First-principles data

compound; system; method; remark; energy of the transition state with respect to the separated reactants [eV]; activation barrier relative to the adsorbed state [eV]; ΔETS, inhibited minus uninhibited surface, each at its best site [eV]; ΔE_rxn (separated reactants → adsorbed products) [eV]
clean cobalt (0001) surface; "reaction Ru(EtCp)2 → C14H17Ru* + H* (by C-H scission; Ru(EtCp)2 = bis(ethylcyclopentadienyl)ruthenium) at a full inhibitor layer of 3-hexyne (bound by hexyne → C6H9* + ½ H2; 3.4 per nm²), less one molecule per cell,, 1.47 nm² of surface per supercell"; r2SCAN+rVV10; not checked against measurements; 0.20; 1.02; 0.82; -0.47